crystal	space group	method	result	experiment
Sc2SnTe	Cmcm	r²SCAN	net magnetization 0.00 μB per atom	-
BeCdSi2P4	I-4	r2SCAN's bands fitted to HSE06's (with spin-orbit coupling)	Eg of the adopted band structure in HSE06 with spin-orbit interaction 2.03 eV	-
Heusler GaMnCo2	Fm-3m	the RPA on formation and cohesion (on r2SCAN's orbitals)	RPA atomization energy per atom 3.60 eV atom⁻¹	-
CuMn2Sr2As2O2	I-4m2	r²SCAN	average volume per atom 17.0 Å³ per atom	-
Co	Fm-3m	r2SCAN, Reuss's bound at 300 K	bulk modulus in the Reuss approximation at T = 300 K from the r2SCAN meta-GGA 200.9 GPa	bulk modulus 187 GPa (fcc)
AgBa6O2	C2/c	HSE06	computed band-gap energy 0.00 eV	-
rutile SnO2	P42/mnm	r²SCAN	computed smallest valence-to-conduction band separation at the same k-point 1.78 eV	band gap 3.6 eV (0 K)
V2Sr3O8	Cmce	HSE06	computed smallest valence-to-conduction band separation at the same k-point 5.15 eV; calculated density 4.16 g/cm³; decomposition energy ΔEd (compound minus competing phases) 110 meV atom⁻¹	V2Sr3O8 (rhombohedral, R-3m): optical gap 3.85 eV (fundamental absorption boundary, optical absorption)